DFT results

Q: What does DFT-r2SCAN give for cubic FeIr [Pm-3m]?
A: The heat of formation is -0.20 eV atom⁻¹.

Q: What does DFT-r2SCAN give for the (10-2) surface of monoclinic La<sub>5</sub>Ni<sub>2</sub>Cu<sub>5</sub> [C2/m] (treated as non-magnetic)?
A: The surface energy is 0.89 J m⁻².